* Cl-covered Si(100)-p(2×1) with all dimers doubly occupied (one Cl per dimer Si), C atom (in CH4Al; bonded to 3 H and Al) of reacted AlHMe2 (split into CH4AlCl (with Cl from the slab, on Cl) and CH3 (on Si)), 0.85 nm⁻² coverage: HSE06 ΔSCF on r2SCAN+rVV10 geometries (remark: its lab check passed, but had no case like this; other products may be lower) EB(C 1s) (adsorbate-free surface E_vac = 0, calibrated to one experimental line) 288.46 eV
* amorphous ternary oxide containing indium and zinc in a mole ratio of 1 to 5, Zn atom (bonded to 4 O; 2.61 Å from the defect) at an O vacancy holding two H (charge 0; as two H on metals; the missing O was bonded to 2 In and 2 Zn; nearest metals Zn at 2.1 Å, Zn at 2.1 Å, In at 2.2 Å, In at 2.8 Å and Zn at 3.2 Å): HSE06 on r2SCAN geometries (remark: such values missed their lab check; a learned potential made the glass) ⁶⁷Zn quadrupolar coupling constant C_Q 26.6 MHz
* gaseous GeMe3(dmp), name: (3-dimethylaminopropyl)trimethylgermane: r2SCAN-D4//ωB97X-D3(BJ) (remark: not checked against measurements) vertical ionisation energy (VIE) 7.87 eV, adiabatic ionisation energy to the rearranged cation 7.05 eV
* adsorbate-free Al(111) surface, ordered monolayer of the carboxylic acid C5H10O2 (R-COOH → RCOO* + ½ H2, R = butyl): r2SCAN+rVV10 on rev-vdW-DF2 geometries (remark: this kind of calculation missed its lab check) surface density that minimises the energy per adsorbed molecule (3.63, 4.15 and 4.84 compared) 3.63 molecules/nm²
* hydroxylated m-ZrO2(-111) at a bridging OH coverage of 4.5 nm⁻², surface Zr atom (bonded to 6 O, and to Cl of the adsorbate; 1.6 Å below the adsorbate-free surface's top heavy atom; one of 2 alike) beside the adsorbed product of the step O-H* + BCl3 → O-BCl2* + HCl, 0.75 nm⁻² coverage: r2SCAN ΔSCF on r2SCAN+rVV10 geometries (remark: its lab check passed, but had no case like this; its calibration, in a metal, may not carry over; the product may have lower forms; less sure for a transition metal in a compound) EB(Zr 3d5/2) (adsorbate-free surface E_vac = 0, calibrated to one experimental line) 186.18 eV
* AlN(10-10) slab with each top Al terminated by a single NH2 and each top N by a single H, Zn atom (in C2H5Zn; bonded to C, and to 2 N of the surface) of the adsorbed product of the step N-H* + ZnEt2 → N-ZnEt* + C2H6, 1.08 nm⁻² coverage: PBEsol ΔSCF on r2SCAN+rVV10 geometries (remark: not checked against measurements; the product may have lower forms) ΔBE of Zn 2p3/2 vs. 2-fold C-coordinated Zn in gas-phase Zn(C2H5)2 -2.39 eV
* gallium nitride (GaN), Cd substitutional on Ga neighboring a Mn substitutional on Ga, charge +1, spin 1, about Cs symmetry, nucleus: Ga with 4 N at 1.93 to 2.04 Å, 3.18 Å from the atom with the most spin: DD-PBE0 on HSE06 geometries CQ(⁶⁹Ga) 25.8 MHz, local spin population from Voronoi analysis 0.007 electrons
* amorphous 1:4:1 indium-gallium-zinc oxide, Ga atom (bonded to 4 O at 1.81 to 1.87 Å), undefected host, quenched structure no. 4: r2SCAN with semicore states (remark: such values missed their lab check; a learned potential made the glass; the sign means little, as η is near 1) gallium-71 quadrupolar coupling C_Q -15.3 MHz
* a single Cu adatom on Ta(110) with Bi in a quarter of its top layer: transition-state theory on RPBE with r2SCAN+rVV10's prefactor (remark: not checked against measurements; the adatom is metastable, as it's lower once it enters or rearranges the surface; probably depends on the cell's size; the added element's arrangement is assumed) jump rate per path along the easiest diffusion direction at 25 °C 3.9 s⁻¹, jump rate per path along the easiest diffusion direction at 100 °C 990 s⁻¹, jump rate per path along the easiest diffusion direction at 250 °C 530000 s⁻¹, jump rate per path along the easiest diffusion direction at 400 °C 1.7e+07 s⁻¹
* bare Cu(111) slab, O atom (bonded to C and P; one of 3 alike) of intact adsorbed PO(OMe)3, 1.14 nm⁻² coverage: PBEsol ΔSCF on r2SCAN+rVV10 geometries (remark: its lab check passed, but had no case like this; the hole is probably overscreened in this small cell; a charge-transfer final state, so the main line may lie higher) O 1s BE (vs. EF, one-point calibration to experiment) 534.22 eV
* hydroxylated wurtzite ZnO(10-10) bearing terminal OH, bridging OH and H2O at 3.0, 3.0 and 3.0 per nm² respectively, Cl atom (in Cl5Si2; bonded to Si; one of 5 alike) of the adsorbed product of the step O-H* + Si2Cl6 → O-Si(SiCl3)Cl2* + HCl (SiCl3 = trichlorosilyl), 0.75 nm⁻² coverage: PBEsol ΔSCF on r2SCAN+rVV10 geometries (remark: its lab check passed, but had no case like this; the product may have lower forms) EB(Cl 2p3/2) (adsorbate-free surface E_vac = 0, calibrated to one experimental line) 204.85 eV
* α-cristobalite SiO2(101) with 4.9 single silanols per nm², band of the Si-O stretch of OH bonded to Hf and Si (mixed with the torsion of OH bonded to Si; 2 modes per cell) at the reacting site before the step Hf-O-H* + SiCl4 → Hf-O-SiCl3* + HCl (earlier: HfCl4 binds at O-H and loses Cl as HCl, then H2O replaces the grafted group's Cl with OH, releasing HCl (three times)), 1.6 nm² cell: rev-vdW-DF2 (remark: not checked against measurements) absolute IR intensity A per cell (E-field perpendicular to the surface) 29 km/mol
* CuAu-ordered Ga0.5Al0.5As, Re substitutional on Ga, alloy with ordered site occupancies: DFT (r2SCAN) QTAIM charge of the Re atom with the defect in the +2 charge state 0.58 e, QTAIM charge of the Re atom with the defect in the +1 charge state 0.51 e, QTAIM charge of the Re atom with the defect in the 0 charge state 0.42 e, QTAIM charge of the Re atom with the defect in the -1 charge state 0.33 e
* Br-terminated Ge(111) (one Br per surface Ge atom), etch step (*Ge)3GeBr + H(g) → (*Ge)2GeHBr + *Ge• (H• breaking the Ge-Ge back bond), cell area 1.25 nm²: transition-state theory on RPBE//r2SCAN+rVV10 (remark: r2SCAN+rVV10 missed its lab check on barriers; a lower path may exist; for an etchant aimed at that atom, though a free one may go elsewhere; semilocal DFT tends to lower or remove radicals' barriers; the saddle may be that of another motion) log10 of the reaction rate per free site in s⁻¹ from the gas phase at 1 Torr and 25 °C -2.9, log10 of the reaction rate per free site in s⁻¹ from the gas phase at 1 Torr and 250 °C 0.6, log10 of the reaction rate per free site in s⁻¹ from the gas phase at 1 Torr and 600 °C 2.5
* the gas-phase protolysis IrH3F3 + H2 → IrH4F2 + HF: PBE0-D3(BJ)//ωB97X-D3(BJ) (remark: the same calculation in ωB97M-V missed its lab check on transition metals' reaction enthalpies; a species has a lower, rearranged form; strong spin-orbit coupling is left out; a species is a high-lying quartet, not what would really form) heat of reaction ΔH at 298 K -23.5 kJ mol⁻¹
* fluorinated bixbyite Y2O3(111), with 3.1 F per nm², reaction Y(NMe2)3* → Y vacancy + Y(NMe2)3(g) at a top Y atom (originally bonded to 3 O and 3 F), 1.94 nm² cell: ωB97M-V//r2SCAN+rVV10 (remark: not checked against measurements; a state may be metastable) energy to desorb the etch product 7.10 eV